When KLaO2 (R-3m) (+1.2% biaxial strain in the (10-10) plane) is calculated with LDA (remark: without LO-TO splitting), the highest Γ-point phonon frequency is 417 cm⁻¹.
We ran HSE06@PBE on rhombohedral aluminum carbide (R3̄m, #166) and found that its calculated lowest direct band-gap energy E_dir is 3.005 eV.
When Mg₂Ni₂OF₆ (Fd3̄m, #227) is calculated with PBE+U, the enthalpy of formation is -2.73 eV per atom.
When AuInSn₂ (P3̄m1, #164) is calculated with PET-OMat-S (machine-learned potential) (remark: without LO-TO splitting), the highest Γ-point phonon frequency is 127 cm⁻¹.
We ran GGA-PBEsol on a sheet of PbSnO2 (-0.75% uniaxial strain along a shortest lattice vector) (remark: doubtful) and found that its ionization potential is 5.74 eV.
When tin monophosphide (Fm3̄m, #225) (at the lattice parameters of SnAs) is calculated with AM05, the calculated bandgap is 0.00 eV.
We ran r2SCAN+rVV10 on Sr₂BiNbO₆ (P4/mmm, #123) (remark: doubtful: it includes the strain energy of another functional's geometry) and found that its enthalpy of formation is -2.55 eV per atom.
We ran revPBE on ScAlN₂ (P3m1, #156) and found that its calculated bandgap is 3.21 eV.
We ran LAK on Ca₃SiSe (P3m1, #156) (remark: doubtful: it includes the strain energy of another functional's geometry) and found that its enthalpy of formation is -0.88 eV per atom.
When a sheet of Hf2ZrS3Se3 (+1% uniaxial strain along a shortest lattice vector) is calculated with GGA-PBEsol (remark: doubtful), the electron effective mass m* is 0.38 m_e.
We ran r²SCAN on rosiaite-type lead metaantimonate (+2.4% biaxial (101̄0) strain at constant perpendicular cell length) and found that its electron effective mass m* is 0.40 m_e.
When RuRhCo₂ (C2/m, #12) (+1% (100) biaxial strain) is calculated with GGA-PBE, the volume is 12.7 Å3/atom.
When rock-salt scandium monosulfide is calculated with r²SCAN, the average DOS within approximately ±0.2 eV of the Fermi level is 0.521 states/eV per atom, the mean Fermi velocity ⟨vF⟩ is 7.471 10⁵ m/s, the shear modulus (VRH average) is 58.09 GPa, the aggregate Young's modulus Y (VRH) is 147.4 GPa, the elastic tensor component C11 is 253.8 GPa and the elastic tensor component C12 is 32.30 GPa.
When WMoO₆ (Amm2, #38) (-1% (001) biaxial strain) is calculated with GGA-PBEsol, the longest Mo bond length in the first coordination shell is 1.873 angstrom and the relative change in the (001) interplanar spacing is 1.028 %.
We ran r²SCAN on a freestanding sheet of gallium triiodide and found that its CBM depth below vacuum is 4.68 eV.
When tetragonal hafnia (+2% strain along [001], no Poisson relaxation) is calculated with GGA-PBEsol, the mean nearest-neighbor separation is 2.060 angstrom, the shortest Hf–X distance (X in the first shell) is 2.060 angstrom and the longest Hf bond length in the first coordination shell is 2.389 angstrom.